Calculated properties

Formula  Symmetry  System  Theory  Remark  Result
SiC  F-43m  interstitial H at the Si core of the 30° Shockley partial, Burgers vector 1/6⟨112⟩, line along ⟨110⟩, glide plane (111), core structure: glide set, with its core atoms paired along the line, one defect per 12.3 Å of line  dielectric-dependent r2SCAN hybrid on r2SCAN geometries  the same calculation in r2SCAN missed its lab check in Si  binding energy to the dislocation (positive if they attract, charge +1) 1.56 eV
adsorbate-free Co(0001) surface  -  ordered monolayer of the carboxylic acid C13H23F3O2 (R-COOH → RCOO* + ½ H2, R = 12,12,12-trifluorododecyl), 4.76 molecules per nm², 1 per cell  BEEF-vdW on rev-vdW-DF2 geometries  this kind of calculation missed its lab check; such changes were mostly too negative  change in work function on coating 0.20 eV
elemental silicon (Si)  -  Au_Si-Li_i complex, in its lowest form at each charge  DD-r2SCAN  the spin is unsure  transition level above valence band (0/-1) 0.74 eV; pressure coefficient of the transition level's height above the valence band (0/-1) -2 meV/GPa; pressure coefficient of the transition level's depth below the conduction band (0/-1) -15 meV/GPa
the reaction SiH3N(CH3)2* → SiH2N(CH3)2* + H* on Si-terminated Mo3Si(110) precovered with 14.8 F per nm²  -  1.35 nm² cell  rev-vdW-DF2  this method missed its lab check on clean surfaces' barriers; the surface itself rearranges; counts from the reactant's rearranged layer; the top may be too high, as its layer is in a higher form than the reactant's; may include a further rebuilding of the surface; any barrier to entering the layer is left out; the saddle is mainly another motion than the bond's breaking  energy of the transition state relative to the gas-phase reactant 0.21 eV
amorphous In-Zn oxide (In:Zn = 1:1)  -  O atom (bonded to 2 In and 2 Zn; 3.53 Å from the defect) at an O vacancy (charge +2; the missing O was bonded to 3 In and 1 Zn; nearest metals Zn at 1.8 Å, In at 2.5 Å, In at 2.7 Å, In at 2.7 Å and Zn at 3.0 Å)  LAK on r2SCAN geometries  such values missed their lab check; a learned potential made the glass; includes a lasting rearrangement of the glass  quadrupole coupling C_Q of ¹⁷O 2.89 MHz
CdTe (F-43m) with Cl on 3.12% of the Te sites (4.5×10²⁰ cm⁻³)  -  periodic array of neutral dopants, at the undoped r2SCAN+rVV10 lattice, no spin-orbit coupling  LAK on r2SCAN geometries  not checked against measurements  number of free electrons per dopant 1
TaC  Fm-3m  free-standing 0.76 nm diameter [100] nanowire, 18 atoms per repeat, as Ta9C9, 300 K, current along the wire  r2SCAN meta-GGA  not checked against measurements  ballistic conductance 5.02 G₀; ballistic conductance per cross-sectional area 0.866 ×10¹⁵ S/m²; ratio to the bulk's ballistic conductance per area 0.920; ratio to the bulk's conductivity (at the same constant relaxation time) 0.774
the reaction RhCl(PF3)2* → RhCl(PF3)* + PF3* on Rh(211) precovered with 7.9 NH per nm²  -  1.78 nm² cell  RPBE//rev-vdW-DF2  the saddle has no imaginary mode on a rigid slab  energy of the transition state relative to the gas-phase reactant -0.06 eV
gaseous Mo(vtms)(CO)5  -  name: pentacarbonyl(vinyltrimethylsilane)molybdenum  ωB97M-V without VV10//ωB97X-D3(BJ)  -  dipole moment 2.88 D
(101) surface of α-cristobalite SiO2 with a single-silanol density of 4.9 nm⁻²  -  Sb atom (in a molecule with no bond to the surface; bonded to 3 O) of intact adsorbed Sb(OEt)3, coverage 0.61 per nm²  r2SCAN ΔSCF on r2SCAN+rVV10 geometries  not checked against measurements; less sure, as electrons probably drifted into a level that the hole pulls down  core-level Sb 3d5/2 binding-energy shift (relative to Sb bonded to 3 O in gaseous Sb(OEt)3) 0.03 eV; final-state (screening) part of the Sb 3d5/2 shift (relative to Sb bonded to 3 O in gaseous Sb(OEt)3) -0.69 eV
polar orthorhombic (Pca21) Hf0.5Zr0.5O2 with Sc on 3.12% of the cation sites and F on 1.56% of the anion sites  -  stress-free, one quasi-random Zr16Hf15ScO63F cell, uniform polarization reversal with the polar and spacer layers swapping roles  DFT-LDA  not checked against measurements; the band's highest image may be no saddle; another path to the same state is lower  switching barrier 147.6 meV per formula unit
cubic diamond (carbon)  -  C_i-C_i complex, charge -1, C1 symmetry, local vibrational mode: the 2nd highest of 9 found about its light atoms  PBEsol at r2SCAN's lattice  -  harmonic wavenumber 1809 cm-1
zinc-blende CdTe  F-43m  P on Te's site next to a vacancy of Te, charge +1, atom: P with 4 Cd at 2.46 to 2.54 Å, part of the defect  HSE06 ΔSCF on r2SCAN geometries  such values missed their lab check, which had only other elements  core-level P 2p binding-energy shift (relative to P on Te's site at charge -1) 0.60 eV
an extra Rh atom in amorphous SiO2 of ordinary density, built by bond switching  -  charge +2, Fermi level at mid-gap, mean over cells' lowest sites  r2SCAN+rVV10 on r2SCAN geometries  not checked against measurements; the glass is a bond-switching model  solution energy (against bulk Rh) 5.94 eV; solution energy (against a free Rh atom) 0.16 eV
β-Si3N4(0001) surface with 6.0 OH and 6.0 NH groups per nm²  -  C atom (in C12H33N4Zr; bonded to 2 H, N and C; C-N 1.49 Å, C-C 1.51 Å) of reacted Zr(NEtMe)4 (turned into C12H33N4Zr (with H from the slab, on O)), coverage 0.67 per nm²  HSE06 ΔSCF on r2SCAN+rVV10 geometries  not checked against measurements; the surface is metastable, as it has a lower form; other products may be lower  core-level C 1s binding-energy shift (relative to C bonded to 2 H, N and C in gaseous Zr(NEtMe)4) 0.75 eV
gaseous Zn(allyl)  -  name: (allyl)zinc  binary-encounter-Bethe (BEB) theory on G0W0 levels//ωB97X-D3(BJ)  not checked against measurements  total electron-impact ionization cross section at 8 eV 0.151 Å²; total electron-impact ionization cross section at 10 eV 0.708 Å²; total electron-impact ionization cross section at 12 eV 1.41 Å²; total electron-impact ionization cross section at 15 eV 2.81 Å²; total electron-impact ionization cross section at 20 eV 5.22 Å²; total electron-impact ionization cross section at 30 eV 8.61 Å²
amorphous In-Ga-Zn oxide (In:Ga:Zn = 1:1:2)  -  Ga atom (neighbours O at 1.87, 1.91 and 1.91 Å; nearest metal Zn at 2.89 Å; 3.44 Å from the defect) with the most spin in its sphere at an O vacancy holding one H (charge 0; as H on metal; the missing O was bonded to 2 Ga and 1 Zn; nearest metals Ga at 1.5 Å, Zn at 2.0 Å, In at 3.0 Å, Zn at 3.2 Å and Zn at 3.3 Å)  LAK on r2SCAN geometries  not checked against measurements; a learned potential made the glass; the isotropic part lacks core polarization; this form is never the stable one in HSE06  isotropic ⁶⁹Ga hyperfine coupling 3501 MHz; principal ⁶⁹Ga hyperfine value (smallest in size) 3422 MHz; principal ⁶⁹Ga hyperfine value (middle in size) 3422 MHz; principal ⁶⁹Ga hyperfine value (largest in size) 3658 MHz
amorphous ternary oxide containing gallium and zinc in a mole ratio of 5 to 1  -  O atom (bonded to 3 Ga; 3.00 Å from the defect) at an O vacancy (charge +2; the missing O was bonded to 3 Ga; nearest metals Ga at 2.1 Å, Ga at 2.6 Å, Ga at 2.7 Å, Ga at 2.9 Å and Ga at 3.8 Å)  r2SCAN meta-GGA  not checked against measurements; a learned potential made the glass; includes a lasting rearrangement of the glass; without the cell's charged background, about 0.2 eV higher per unit of positive charge; with the core hole its sign may differ  initial-state O 1s binding-energy shift (relative to its element's mean in the defect-free film) 0.32 eV; initial-state O 1s binding-energy shift (relative to the same atom without the defect) 0.30 eV
wurtzite GaN  P63mc  Mn on Ga's site next to a vacancy of N, charge +3, spin 2, about Cs symmetry, nucleus: Ga with 4 N at 1.92 to 1.95 Å, 3.26 Å from the atom with the most spin, mean of 2 alike  PBEsol on HSE06 geometries  -  quadrupole coupling eQVzz/h of ⁶⁹Ga -9.40 MHz; net spin on the atom (in its Voronoi cell) 0.017 electrons
amorphous In-Ga oxide (In:Ga = 1:5)  -  O atom (neighbours Ga at 1.88 Å (which has 4 O), Ga at 1.98 Å (5 O), Ga at 2.18 Å (5 O)), defect-free, quenched sample 4, 1 eV broadening, energy scale calibrated to ZnO's measured peak  r2SCAN with half a core hole  not checked against measurements; a learned potential made the glass  peak cross-section of the O K-edge absorption (1st of 2 peaks) 1.29 Mb; peak cross-section of the O K-edge absorption (2nd of 2 peaks) 1.05 Mb
interstitial hydrogen near the interface between HfSiO4 and Si(001)  -  0.1 Å into the Si from interface 2, the lower (001) face of Si against HfSiO4, bonded to 1 O at charge +1, bonded to 1 Si at charge -1  TASK  one site in one model; a metastable level in HSE06; its rebonding leaves an atom further out short of a bond; the same calculation in HSE06 missed its lab check  transition level above valence band of Si (+1/0) 0.58 eV; transition level above valence band of Si (0/-1) 0.30 eV
reaction Al(N(CH3)2)2(CH3)* → Al(N(CH3)2)2* + CH3* on Al-terminated D023-ZrAl3(110)  -  -  harmonic transition-state theory on r2SCAN+rVV10//rev-vdW-DF2  the same calculation in rev-vdW-DF2 missed its lab check on barriers; no saddle was found on the path  log10 of the forward rate constant in s⁻¹ (200 °C) 8.6; log10 of the forward rate constant in s⁻¹ (300 °C) 9.6; log10 of the forward rate constant in s⁻¹ (400 °C) 10.4; log10 of the backward rate constant in s⁻¹ (300 °C, per site at unit coverages) 11.0; log10 of the reaction probability per collision from the gas (300 °C) 0.0
amorphous ternary oxide containing indium and gallium in a mole ratio of 2 to 1  -  O atom (bonded to 3 In at 2.06 to 2.15 Å), defect-free, quenched sample 6  HSE06 on r2SCAN geometries  such values missed their lab check; a learned potential made the glass  quadrupole coupling C_Q of ¹⁷O 3.84 MHz
dissociation of adsorbed CO2 into CO* and O* on the Ni/Si-terminated (111) surface of NiSi at a CO precoverage of 8.6 nm⁻²  -  1.16 nm² cell  harmonic transition-state theory on rev-vdW-DF2  this method missed its lab check on clean surfaces' barriers; any barrier to entering the layer is left out  log10 of the reaction probability per collision from the gas (300 °C, if the layer doesn't block it) -3.7